formula  symmetry  method  electrons per atom (filled shells, In 5s)  band centre from the valence band top (filled shells, In 5s) [eV]  electrons per atom (filled shells, In 5p)  electrons per atom (filled shells, Al 3p)  electrons per atom (filled shells, Se 4p)  band centre from the valence band top (filled shells, Se 4p) [eV]
Na4In3AlSe8  R-3m  DFT-r2SCAN  1.0  -5.47  1.6  1.7  4.8  -1.82